Crystal & Symmetry & Functional & Density of states within about 0.2 eV of the Fermi energy [states/eV per atom] \\
\hline
ThCr2Si2-type SrCo2Si2 & I4/mmm & mBEEF & 0.304 \\